{"compound": "bond-breaking step that turns adsorbed CoH(PF2) into adsorbed Co(PF2) plus hydrogen adatom on Al/Co-terminated CoAl(110)", "method": "rev-vdW-DF2", "remark": "this method puts whole depositions too far uphill", "reaction energy with each species adsorbed separately [eV]": -0.05}